First-principles data

Crystal	Symmetry	Theory	Result
intermetallic SrPd2Al5	Immm	r2SCAN meta-GGA	volume-normalized absorption cross section of a small nanosphere in water (400–700 nm) 17 μm²/μm³; volume-normalized absorption cross section of a small nanosphere in water (700–1350 nm) 5.4 μm²/μm³
C8H20Cl2N2O3Pt	P-1	r2SCAN+rVV10	d_NN(H–O) 0.97 angstrom; d_NN(N–H) 1.04 angstrom; d_NN(H–C) 1.08 angstrom; d_NN(C–O) 1.24 angstrom; d_NN(N–C) 1.47 angstrom; d_NN(Pt–O) 1.98 angstrom
yttrium ruthenium silicide Y2Ru3Si	R-3m	r2SCAN meta-GGA	plasma energy ħω_p 2.48 eV; rms Fermi velocity ⟨v_F²⟩^(1/2) 2.26 ×10⁵ m/s; figure of merit ρ_0λ 19.3 ×10⁻¹⁶ Ω m²; lowest Drude plasma frequency 2.22 eV; maximum Drude plasma frequency 2.60 eV; electrical resistivity times electron mean free path (ρ·λ) for transport along the best axis 17.4 ×10⁻¹⁶ Ω m²
titanium vanadium selenide TiV2Se4	Fdd2	r2SCAN meta-GGA	electron effective mass m* 2.40 m_e